wurtzite GaN (P63mc), Si on Ga's site next to interstitial F, charge 0, Cs symmetry, local vibrational mode: the 9th highest of 10 found about its light atoms, in a phonon gap; DFT-r2SCAN (remark: further local modes may be missing); fractional contribution to the mode kinetic energy from a Ga neighbour 2.02 Å away from the F of the defect: 0.05; fraction of the mode's kinetic energy on an N atom 1.83 Å from the defect's Si (smaller fraction of 2 such atoms): 0.04; normalized kinetic energy distribution (KED) weight in the mode for a neighboring N atom 1.85 Å away from the defect's Si: 0.03; angle between the c axis and the displacement of the defect F atom: 66 deg